{"compound": "wurtzite GaN co-doped with Zn (12.5% of cation sites) and Ti (12.5% of cation sites)", "system": "0 GPa, Ga₃₆Zn₆Ti₆N₄₈ quasirandom supercell, single configuration, one polar domain", "method": "DFT (LDA)", "remark": "not checked against measurements", "piezoelectric tensor element e33 [C m⁻²]": 1.06, "piezoelectric tensor element e31 [C m⁻²]": -0.49, "piezoelectric tensor element e15 [C m⁻²]": -0.26, "substrate-clamped piezoelectric coefficient (e31,f) [C m⁻²]": -0.85}
{"compound": "(0001)-oriented β-Si₃N₄ covered by NH₂ and NH species at respective areal densities of 6.0 and 6.0 per nm²", "system": "etch step (*N)2(*NH)SiF + HF(g) → (*N)2SiF2···*NH2 (HF adding across the Si-N back bond (to *NH); biaxially strained by -4%), 1.38 nm² supercell", "method": "r2SCAN+rVV10", "remark": "not checked against measurements", "adsorption energy ΔE_ads of the unreacted species (more negative = more strongly bound) [eV]": -0.52, "reaction energy from separated reactants to product [eV]": 0.22}